Simulation summary

Hf2SnZrSe8 in P3m1; vdW-DF-cx; electron effective mass: 0.45 electron masses
ThOHI in R-3m; vdW-DF2; electron effective mass: 2.84 electron masses
Na2H2I3Br in Fmm2; DFT-LDA; electron effective mass: 0.27 electron masses
ScZn3GaS6 in R3m; hybrid DFT (HSE06); electron effective mass: 0.31 electron masses
KNaNb2O6 in R3m; mBEEF; electron effective mass: 1.19 electron masses
PbFCl-type LaSeF in P4/nmm; DFT (PBEsol); electron effective mass: 0.43 electron masses
In2Al3As3Sb2 in Imm2; DFT (r2SCAN); electron effective mass: 0.09 electron masses
Ga4Te5S in Cm; DFT (PBEsol); electron effective mass: 0.28 electron masses
Y2Na2S2TeSe in Amm2; DFT (r2SCAN); electron effective mass: 0.42 electron masses
CdZn6O7 in R3m; DFT (r2SCAN); electron effective mass: 0.16 electron masses
In2Al2PSbAs2 in Pm; MS1; electron effective mass: 0.10 electron masses
Ba2AlSbO6 in Fm-3m; HISS+SOC; electron effective mass: 0.31 electron masses
In2AlGaTe4 in C2; AM05; electron effective mass: 0.34 electron masses
MgIn2Te4 in P-42m; DFT (PBEsol); electron effective mass: 0.12 electron masses
Ca2CdZnSe4 in Amm2; WC; electron effective mass: 0.20 electron masses
Cu2GeSSe2 in Cmc21; mBJ; electron effective mass: 0.14 electron masses